Formula	Space group	Case	Theory	Remark	Result
CaCs2F4	I4/mmm	neutral Vac_F, Wyckoff 4e, x = 0, y = 0, z = 0.15, fluorine-rich growth conditions	r2SCAN	-	unrelaxed formation energy E_f 6.58 eV; change in total magnetic moment 1 μB
(001) anticotunnite magnesium silicide surface	-	Mg termination above Si	r2SCAN	-	direction-averaged surface stress (tensile positive) -0.1 N/m
CuGeAsS	R3m	F_S, growth conditions most conducive to defect formation	r2SCAN with HSE06 band edges	-	formation energy (charge +1, Fermi level at VBM) 0.77 eV; formation energy (charge 0, Fermi level at VBM) 1.14 eV; formation energy (charge -1, Fermi level at VBM) 1.57 eV
(0001) Cu4Zr3Si2 surface	P-62m	Cu3Si2 termination above Zr3Cu and, on the other side, Zr3Cu termination above Cu3Si2	r2SCAN	-	surface energy averaged over both terminations 2.39 J/m2; average tensile surface stress (τ_11 + τ_22)/2 1.4 N/m
Al7Cu16Tm6	Fm-3m	dilute Se impurity	r2SCAN	it replaces Al	heat of solution ΔH_sol at the solubility limit 2.21 eV; volume change ΔV 1.9 Å³ per solute atom
(101) Sc4SbTe3 surface	I4/mmm	ScTe termination above ScTe and ScSb	r2SCAN+rVV10	-	work function Φ 3.2 eV
zinc-blende silicon carbide	-	Ti_Si, growth conditions most conducive to defect formation	r2SCAN with HSE06 band edges	-	formation energy (charge 0, Fermi level at VBM) 2.44 eV; formation energy (charge -1, Fermi level at VBM) 5.41 eV
ferroelectric strontium bismuth tantalate	-	Vac_Bi, growth conditions most conducive to defect formation	r2SCAN with HSE06 band edges	further charges may be stable	defect formation energy with E_F halfway between the VBM and CBM 2.89 eV
tin(II) phosphate (Sn3(PO4)2)	P21/c	(001) surface plane, Sn termination above O, from the bulk band edges	HSE06	-	CBM depth below vacuum 2.0 eV
ZnMg2N2	I4/mmm	Mg_i, chemical potentials set by the host's decomposition products	r2SCAN with HSE06 band edges	further charges may be stable	defect formation energy with E_F halfway between the VBM and CBM 3.59 eV
β-gallium oxide	-	vacancy-mediated Ga self-diffusion, charge state -3	RPA+ on HSE06's orbitals	not checked against measurements	single-hop diffusion barrier at the second-shortest hop distance of 3.11 Å 2.44 eV
La4Si2O7Se3	I41/amd	neutral Vac_Si, Si-rich regime	r2SCAN	-	unrelaxed formation energy E_f 15.14 eV; change in total magnetic moment 0.0 μB